CaNi3Si2 (calcium nickel silicide) (No. 191), Zr atom occupying a Ca lattice site, 1 in 6 / rMS-RPBEl / D(E) averaged from about 0.4 eV below to about 0.4 eV above E_F 0.561 states/eV per atom
Mn-Ir-Pt-Ga compound Mn3Ir2Pt10Ga (No. 25), far pair / r2SCAN meta-GGA / D(E) averaged from about 0.4 eV below to about 0.4 eV above E_F 0.701 states/eV per atom / spin polarization near E_F 24.52 % / net μ_spin per cell 12.58 Bohr magnetons / maximum spin magnetic moment on a single atom 4.058 Bohr magnetons / pair association energy (negative favors association) 0.116 eV
Sr2PtNiO6 (R-3), neutral Pt-on-Ni antisite, 40-atom cell / DFT (PBEsol) / D(E) averaged from about 0.4 eV below to about 0.4 eV above E_F 0.592 states/eV per atom
Au-Ag-Cu compound Au4AgCu2 (No. 55), neutral Au-on-Ag antisite, 28-atom cell / r2SCAN+SOC / D(E) averaged from about 0.4 eV below to about 0.4 eV above E_F 0.307 states/eV per atom
Hf2Si (I4/mcm), Ag substituting for Hf, 1 in 16 / r2SCAN+SOC / D(E) averaged from about 0.4 eV below to about 0.4 eV above E_F 0.531 states/eV per atom
Hf-Pt-Ga compound Hf2Pt9Ga (No. 123), neutral Ga-on-Pt antisite (site 2 of 4), 24-atom cell / r2SCAN meta-GGA / D(E) averaged from about 0.4 eV below to about 0.4 eV above E_F 0.268 states/eV per atom
ZrNbFe2As2 (zirconium niobium iron arsenide) (No. 31) / SCAN / D(E) averaged from about 0.4 eV below to about 0.4 eV above E_F 0.645 states/eV per atom
TiPdNi2Ge2 (titanium palladium nickel germanide) (No. 99), As atom occupying a Ge lattice site (next to 4 Ni, 4 Pd and 1 Ti), 1 in 8 / r2SCAN meta-GGA / D(E) averaged from about 0.4 eV below to about 0.4 eV above E_F 0.643 states/eV per atom / spin polarization near E_F -16.83 % / net μ_spin per cell 6.361 Bohr magnetons / maximum spin magnetic moment on a single atom 0.766 Bohr magnetons